Nb-Pd compound NbPd2 in I4/mmm, (100) facet, 10.0-Å-thick slab by r²SCAN+D3(BJ) -> surface energy 3.0 J/m²
Rh-Cu-Al compound RhCu4Al5, (110) slab, ~9 Å slab cut parallel to {310} of the cubic parent structure, with Ag occupying the outermost Cu sites by HSEsol -> density of states within about 0.2 eV of the Fermi level 0.265 states/eV per atom
Ag2HgGeS2Te2 in Fmm2, (110) facet, 12.0-Å-thick slab by LDA (remark: doubtful: it includes the strain energy of another functional's geometry) -> surface energy 0.4 J/m²
Ag3PS4 (silver orthothiophosphate) in Pmn2_1, Zr substitutional on Ag (site 1 of 2), 1 in every 12 substituted by r2SCAN -> substitution energy -1.1 eV